compound; symmetry; system; method; remark; result
Au3Cu; Pm-3m, no. 221; -; N12-SX; -; DOS within ~0.4 eV of EF 0.235 states/eV per atom
SrNiCuGa; R3m, no. 160; Li on the Cu site, 1 out of 8; GGA-PBEsol; -; DOS within ~0.4 eV of EF 0.558 states/eV per atom
ordered ZrW0.5Mo0.5S4; Pm, no. 6; Nb on the Zr site (site 2 of 2), 1 out of 8; r2SCAN+D3(BJ); -; DOS within ~0.4 eV of EF 0.509 states/eV per atom
Ta4CoSi; P4/mcc, no. 124; -; r²SCAN; -; DOS within ~0.4 eV of EF 0.695 states/eV per atom
iridium monoboride; Cmcm, no. 63; -; r²SCAN; -; DOS within ~0.4 eV of EF 0.131 states/eV per atom
Ba11Sr3; C2/m, no. 12; Ca on the Sr site (12-fold site), 1 out of 6; HSE; -; DOS within ~0.4 eV of EF 1.518 states/eV per atom
MnZnFe4O8; F-43m, no. 216; neutral vacant O site (next to 3 Fe and 1 Zn), 28-atom host supercell; GGA-PBEsol; -; "DOS within ~0.4 eV of EF 0.713 states/eV per atom; spin polarization near the Fermi level -68.25 %; net spin magnetic moment per cell 18.01 Bohr magnetons; largest single-site spin moment (m_max) 3.628 Bohr magnetons"
CaMo2Ge2C; P4/mmm; S substituting for C, 1 in 4; BEEF-vdW; -; DOS within ~0.4 eV of EF 0.502 states/eV per atom
NbO-type molybdenum mononitride; -; F on the N site, 1 out of 12; PBEsol+D3(BJ)-ATM; -; DOS within ~0.4 eV of EF 0.392 states/eV per atom
VRuNiGa; I-4m2, no. 119; -; WC; -; DOS within ~0.4 eV of EF 0.799 states/eV per atom
Sr2Mg4InGa3; P-4m2; neutral Mg-on-Ga antisite (5-fold site), 30-atom cell; r²SCAN; -; DOS within ~0.4 eV of EF 0.491 states/eV per atom
Ta11Nb; C2/m, no. 12; neutral vacant Ta site (site 3 of 5), 36-atom host supercell; HSE; -; DOS within ~0.4 eV of EF 1.041 states/eV per atom
BaAu2AlSn; Cmme, no. 67; -; r2SCAN+SOC; -; DOS within ~0.4 eV of EF 0.431 states/eV per atom
La3RhPt2Sn3; P31m; -; r2SCAN+SOC; -; DOS within ~0.4 eV of EF 0.383 states/eV per atom
NbIr; Pmma, no. 51; Ti on the Nb site (site 2 of 2), 1 out of 12; OFR2; -; DOS within ~0.4 eV of EF 0.860 states/eV per atom
KZn4Bi3; R-3m, no. 166; -; GGA-PBEsol; -; DOS within ~0.4 eV of EF 0.208 states/eV per atom
IrCo4Cu3Al8; Pmm2; Li substituting for Cu (next to 8 Al, 5 Cu and 1 Ir), 1 in 6; DFT-LDA; -; "DOS within ~0.4 eV of EF 0.414 states/eV per atom; net spin magnetic moment per cell 0.044 Bohr magnetons; largest single-site spin moment (m_max) 0.013 Bohr magnetons"
ScTi5Co6; C2/m, no. 12; Hf on the Ti site (site 2 of 3), 1 out of 10; r²SCAN; -; "DOS within ~0.4 eV of EF 0.522 states/eV per atom; spin polarization near the Fermi level 60.34 %; largest single-site spin moment (m_max) 1.393 Bohr magnetons"
Ca2PtAuN; P4/mmm, no. 123; neutral antisite Pt on the Au sublattice, 30-atom host supercell; r²SCAN; -; DOS within ~0.4 eV of EF 0.401 states/eV per atom
Ta4NbVN6; P-6; neutral V-on-Ta antisite (site 3 of 3), 36-atom cell; HSE; -; DOS within ~0.4 eV of EF 0.102 states/eV per atom
PtNiAl3; P3m1, no. 156; Fe on the Pt site, 1 out of 6; GGA-PBEsol; -; DOS within ~0.4 eV of EF 0.317 states/eV per atom
HfTi3C2N2; Pmmm; neutral Ti vacancy (next to 2 C and 4 N), 32-atom cell; GGA-PBEsol; -; DOS within ~0.4 eV of EF 0.249 states/eV per atom
MgAuIn; F-43m, no. 216; Sn on the In site, 1 out of 16; r2SCAN+D3(BJ); doubtful; DOS within ~0.4 eV of EF 0.412 states/eV per atom
A15 Nb3Si; Pm-3n, no. 223; -; MGGAC; -; DOS within ~0.4 eV of EF 1.045 states/eV per atom
Fe3Pt4Ni5; P-4m2; neutral C interstitial, 48-atom cell; r²SCAN; -; "DOS within ~0.4 eV of EF 0.653 states/eV per atom; spin polarization near the Fermi level -56.55 %; net spin magnetic moment per cell 60.1 Bohr magnetons; largest single-site spin moment (m_max) 3.422 Bohr magnetons"
Ba2Hg; I4/mmm; Au substituting for Hg, 1 in 9; r²SCAN; -; DOS within ~0.4 eV of EF 0.907 states/eV per atom
Zr4Sn; Imma, no. 74; Y on the Zr site (11-fold site), 6.25% Y-doped; r2SCAN+D3(BJ); -; DOS within ~0.4 eV of EF 1.040 states/eV per atom
L12 TaCo3; Pm-3m; Hf substituting for Co, 1 in 24; HSE; -; DOS within ~0.4 eV of EF 0.338 states/eV per atom
Ba2Ru7O18; P-1, no. 2; -; mTASK; doubtful; "DOS within ~0.4 eV of EF 0.275 states/eV per atom; spin polarization near the Fermi level -13.56 %; largest single-site spin moment (m_max) 1.745 Bohr magnetons"
Fe3Sn; P6_3/mmc, no. 194; Ru on the Sn site, 1 out of 6; GGA-PBEsol; doubtful; "DOS within ~0.4 eV of EF 0.954 states/eV per atom; spin polarization near the Fermi level -9.00 %; net spin magnetic moment per cell 35.56 Bohr magnetons; largest single-site spin moment (m_max) 2.158 Bohr magnetons"
La3Pd4Ge4; C2/m, no. 12; Si on the Ge site (5-fold site), 1 out of 12; GGA-PBEsol; -; DOS within ~0.4 eV of EF 0.659 states/eV per atom
CaAu2GaAl; P4/nmm, no. 129; -; AM05; -; DOS within ~0.4 eV of EF 0.410 states/eV per atom